Compound; Symmetry; System; Functional; Cell volume per atom [Å³ per atom]
Ga2AlN3; P3m1; -; PBEsol; 11
MgHg3Zn4S8; Pm, no. 6; under uniaxial strain of +1.5% in the [100] direction; PBEsol; 22
MgCd2ZnTe4; P3m1; -; MACE-MPA-0+D3(BJ) (machine-learned potential); 33
Ba10InAl10Sb; Pmm2, no. 25; -; PBEsol; 31